First-principles data

[LAK on r2SCAN geometries] a-InGaZnO4 at a low density of 4.75 g/cm³, O atom (bonded to 2 In and 1 Ga; 3.24 Å from the defect) at interstitial H (charge -1; as a hydroxyl; nearest metals Zn at 2.3 Å, Ga at 2.3 Å, In at 2.6 Å, In at 2.8 Å and In at 2.8 Å) (remark: such values missed their lab check; a learned potential made the glass; it may ionize in a larger cell; metals trap two of the electrons, and in HSE06 such forms are almost never as stable as charge +1; includes a lasting rearrangement of the glass): ¹⁷O quadrupolar coupling constant C_Q = 4.36 MHz